Simulation summary

threefold-coordinated F adjacent to Ti in polar HfO<sub>2</sub> at Δμ(O) = −2 eV by r2SCAN (Freysoldt) → trap depth E<sub>t</sub> for the first electron 2.10 eV, first-electron lattice relaxation energy E<sub>rel</sub> 0.876 eV, binding energy E<sub>bind</sub> 0.0635 eV